Crystal  System  Theory  Binding energy per unit area between the two layers [J m⁻²]
PtSSe  sheet, two layers, turned 180°, Se over S  PBE+D3(BJ)  0.273